According to r2SCAN+rVV10, an unsupported 4-cation-layer (100) slab cleaved from ferroelectric o-ZrO2 (Pca21) (polar along c, each face carrying 2 × 2 F in place of 2 O per 26 Å²) (remark: not checked against measurements) has a (d_1,2 − d_bulk)/d_bulk for cation planes numbered from the surface (mean over both sides of the slab) of 0.9 % and a (d_2,3 − d_bulk)/d_bulk for cation planes numbered from the surface (mean over both sides of the slab) of -0.1 %.
At the r2SCAN+rVV10 level, an unsupported 8-cation-layer (011) slab cleaved from ferroelectric o-Hf0.5Zr0.5O2 (Pca21) (c-axis polarization, Hf and Zr occupying alternate planes, 1×2 lateral cell, adsorbed OH⁻ on the positive face and H⁺ on the negative face, each at a coverage of 1 per 75 Å²) (remark: not checked against measurements) shows a deviation of the cation interplanar spacing d_1,2 from its bulk value (planes indexed from the surface with positive polarization charge) of -26.8 %, a deviation of the cation interplanar spacing d_2,3 from its bulk value (planes indexed from the surface with positive polarization charge) of 18.0 %, a deviation of the cation interplanar spacing d_3,4 from its bulk value (planes indexed from the surface with positive polarization charge) of -7.4 %, a deviation of the cation interplanar spacing d_4,5 from its bulk value (planes indexed from the surface with positive polarization charge) of 5.4 %, a deviation of the cation interplanar spacing d_5,6 from its bulk value (planes indexed from the surface with positive polarization charge) of -3.2 % and a deviation of the cation interplanar spacing d_6,7 from its bulk value (planes indexed from the surface with positive polarization charge) of 9.3 %.
According to r2SCAN+rVV10, an unsupported 6-cation-layer (001) slab cleaved from ferroelectric o-HfO2 (Pca21) (slab at -1.5% equibiaxial strain, polar axis along [001], coverage of 1 OH⁻ (positive face) and 1 H⁺ (negative face) per 25 Å²) (remark: not checked against measurements) has a deviation of the cation interplanar spacing d_1,2 from its bulk value (planes indexed from the surface with positive polarization charge) of -3.4 %, a deviation of the cation interplanar spacing d_2,3 from its bulk value (planes indexed from the surface with positive polarization charge) of -0.4 %, a deviation of the cation interplanar spacing d_3,4 from its bulk value (planes indexed from the surface with positive polarization charge) of -0.4 %, a deviation of the cation interplanar spacing d_4,5 from its bulk value (planes indexed from the surface with positive polarization charge) of 0.3 % and a deviation of the cation interplanar spacing d_5,6 from its bulk value (planes indexed from the surface with positive polarization charge) of -0.9 %.